- bare m-HfO2(-111) surface, surface O atom (bonded to 2 Hf, and to Hf of the adsorbate; level with the adsorbate-free surface's top heavy atom) beside the adsorbed product of the step Hf(NEtMe)4 → Hf(NEtMe)3* + NEtMe*, adsorbed at a surface density of 0.76 × 10¹⁴ per cm²: r2SCAN+rVV10 (remark: the product may have lower forms) distance from O to its nearest bonded Hf neighbour 2.08 angstrom, largest bond length d(O–Hf) 2.21 angstrom, distance from surface O to the bonded Hf atom of the adsorbate 1.96 angstrom